Simulation summary

Crystal	System	Method	Remark	Ge–O distance of the newly created bond at the product geometry [Å]	Ge–H distance of the newly created bond at the product geometry [Å]
Cl/Ge(100)-(2×1) with Cl-Ge-Ge-Cl dimers	etch step (*Ge)2GeCl2 + H2O(g) → (*Ge)GeCl2(OH) + *GeH (H2O breaking the Ge-Ge back bond; once the site has reacted with 1 Cl2), 1.28 nm² supercell	r2SCAN+rVV10	includes the strain of a crowded layer	1.78	1.53